Calculated properties

r2SCAN gives a manganese atom occupying a vanadium lattice site in NV (No. 187) (remark: not checked against measurements) a solution energy (against bulk Mn and bulk V) of 2.32 eV.

RPBE on r2SCAN geometries gives a beryllium atom occupying a titanium lattice site in CTi (No. 225) (element-rich limits at μi = μi(pure element) or where a vacancy formation energy reaches zero, other compounds neglected) (remark: not checked against measurements) a solution energy (Ti-rich, Be from bulk Be) of 3.37 eV and a solution energy (C-rich, Be from bulk Be) of 2.87 eV.

RPBE on r2SCAN geometries predicts that an antimony atom occupying a vanadium lattice site in NV2 (No. 162) (remark: not checked against measurements) has a solution energy (against bulk Sb and bulk V) of 4.83 eV.

RPBE on r2SCAN geometries predicts that a potassium atom occupying a titanium lattice site in B2Ti (No. 191) (element-rich limits at μi = μi(pure element) or where a vacancy formation energy reaches zero, other compounds neglected) (remark: not checked against measurements; may not be converged with the cell's size) has a solution energy (Ti-rich, K from bulk K) of 9.47 eV and a solution energy (B-rich, K from bulk K) of 6.37 eV.

r2SCAN gives an extra Ge atom in amorphous Ta3N5 (charge +4, Fermi level at mid-gap, mean over cells' lowest sites) (remark: not checked against measurements; a learned potential made the glass) a solution energy (against bulk Ge) of -1.41 eV and a solution energy (against a free Ge atom) of -5.29 eV.

r2SCAN predicts that an excess Sb atom in non-crystalline Ta50Si20N30 (relaxed from the largest voids, site-averaged) (remark: not checked against measurements; a learned potential made the glass; an estimate, as the glass settled further at some sites) has a solution energy (against bulk Sb) of 1.82 eV.

optB86b-vdW on r2SCAN geometries gives a potassium atom occupying a nickel lattice site in NiSi2 (No. 225) (element-rich limits at μi = μi(pure element) or where a vacancy formation energy reaches zero, other compounds neglected) (remark: not checked against measurements) a solution energy (Ni-rich, K from bulk K) of 7.64 eV and a solution energy (Si-rich, K from bulk K) of 6.66 eV.

optB86b-vdW on r2SCAN geometries predicts that the indium interstitial in CW (No. 187) (remark: not checked against measurements; it pushes an atom of C off its site) has a solution energy (against bulk In) of 14.24 eV.

optB86b-vdW on r2SCAN geometries predicts that the lithium interstitial in Zr (No. 194) (remark: not checked against measurements) has a solution energy (against bulk Li) of 2.44 eV.

RPBE on r2SCAN geometries predicts that a titanium atom occupying a silicon lattice site in Mo3Si (No. 223) (element-rich limits at μi = μi(pure element) or where a vacancy formation energy reaches zero, other compounds neglected) (remark: not checked against measurements) has a solution energy (Mo-rich, Ti from bulk Ti) of -0.04 eV and a solution energy (Si-rich, Ti from bulk Ti) of 1.18 eV.

r2SCAN on r2SCAN+rVV10 geometries predicts that one N2 molecule in LaAlO3 glass (lowest-energy interstitial site of one cell, centre 2.5 Å from the nearest pristine host atom, shortest contact with the host N···O 2.54 Å) (remark: not checked against measurements; a learned potential made the glass) has a solution energy (from the free gas, negative if bound) of 0.90 eV.

PBE0-D3(BJ) on r2SCAN+rVV10 geometries predicts that one N2 molecule in CaMgSi2O6 glass (lowest-energy interstitial site of one cell, centre 2.71 Å from the nearest pristine host atom, shortest contact with the host N···Mg 2.64 Å) (remark: not checked against measurements; a learned potential made the glass) has a solution energy (from the free gas, negative if bound) of -0.33 eV.

r2SCAN gives a vanadium atom occupying an aluminum lattice site in AlRu (No. 221) (remark: not checked against measurements) a solution energy (against bulk V and bulk Al) of -0.15 eV.

r2SCAN predicts that a gold atom occupying a carbon lattice site in C2SiTi3 (No. 194) (remark: not checked against measurements) has a solution energy (against bulk Au and diamond) of 5.77 eV.

r2SCAN gives an excess Sb atom in non-crystalline TiB2 (relaxed from the largest voids, site-averaged) (remark: not checked against measurements; a learned potential made the glass; an estimate, as the glass settled further at some sites; the glass settled further at some sites) a solution energy (against bulk Sb) of 1.86 eV.

r2SCAN on r2SCAN+rVV10 geometries predicts that one HCl molecule in TiSi2O6 glass (lowest-energy interstitial site of one cell, centre 3.12 Å from the nearest pristine host atom, shortest contact with the host H···O 2.18 Å) (remark: not checked against measurements; a learned potential made the glass; bonds of the glass change; for the intact gas, which may also react with the glass; counted from a lower form of the glass) has a solution energy (from the free gas, negative if bound) of -0.16 eV.

r2SCAN predicts that the cadmium interstitial in CoSi2 (No. 225) (remark: not checked against measurements; it pushes an atom of Co off its site) has a solution energy (against bulk Cd) of 3.34 eV.

RPBE on rescaled r2SCAN geometries gives the carbon interstitial in Si2V (No. 180) (C incorporated from CH4 with loss of H2, at its preferred site coordinated to 4 Si and 4 V) (remark: not checked against measurements) a solution energy (without zero-point energy) of 4.18 eV and a solution energy (with zero-point energy from r2SCAN) of 3.63 eV.

RPBE on r2SCAN geometries gives La on Pd's site in Pd2Si (P-62m) (the lowest of the inequivalent sites, rich limits set by the pure elements or spontaneous vacancies, ignoring other compounds) (remark: not checked against measurements) a solution energy (Pd-rich, La from bulk La) of 0.09 eV and a solution energy (Si-rich, La from bulk La) of -0.90 eV.

RPBE on r2SCAN geometries gives a rhenium atom occupying an aluminum lattice site in Al3Ni2 (No. 164) (lowest-energy inequivalent site) (remark: not checked against measurements) a solution energy (against bulk Re and bulk Al) of 2.46 eV.

PBEsol on r2SCAN geometries gives a palladium atom occupying a molybdenum lattice site in MoSi2 (No. 139) (element-rich limits at μi = μi(pure element) or where a vacancy formation energy reaches zero, other compounds neglected) (remark: not checked against measurements; may not be converged with the cell's size) a solution energy (Mo-rich, Pd from bulk Pd) of 2.05 eV and a solution energy (Si-rich, Pd from bulk Pd) of 0.24 eV.

optB86b-vdW on r2SCAN geometries predicts that a scandium atom occupying a rhodium lattice site in AlRh (No. 221) (remark: not checked against measurements; may not be converged with the cell's size) has a solution energy (against bulk Sc and bulk Rh) of 2.29 eV.

optB86b-vdW on r2SCAN geometries gives Pd on Ti's site in TiSi (Pnma) (remark: not checked against measurements) a solution energy (against bulk Pd and bulk Ti) of 1.85 eV.

optB86b-vdW on r2SCAN geometries predicts that Ga on Hf's site in Hf (P63/mmc) (remark: not checked against measurements) has a solution energy (against bulk Ga) of -0.59 eV.